DFT results

compound; system; method; remark; molar entropy of sublimation at T = 298 K and p = 1 bar [J/(mol K)]
solid C9H27B3N6 (SMILES CN(C)B1N(C)B(N(C)C)N(C)B(N(C)C)N1C); molecular crystal, space group P-1, 2 formula units per primitive cell; rev-vdW-DF2; "this method missed its lab check on differences between like compounds; probably too high, as the crystal has no thermal expansion or disorder"; 235
solid OsF6; molecular crystal, space group Pnma, 4 formula units per primitive cell; rev-vdW-DF2; "this method missed its lab check on differences between like compounds; probably too high, as the crystal has no thermal expansion or disorder; the crystal's vibrations may need more k-points; the crystal's electronic state is unsure; a free molecule's electronic state is unsure"; 163
solid Os(C5H4Br)(C5H5) (C5H4Br has SMILES Brc1ccc[cH-]1); P21/m molecular solid, 2 f.u. in each primitive cell, hypothetical packing borrowed from the analogous ruthenium compound; rev-vdW-DF2; "this method missed its lab check on differences between like compounds; probably too high, as the crystal has no thermal expansion or disorder"; 206
solid Ti(C5H4tBu)2Cl2; molecular crystal, space group P212121, 4 formula units per primitive cell; rev-vdW-DF2; "this method missed its lab check on differences between like compounds; probably too high, as the crystal has no thermal expansion or disorder"; 220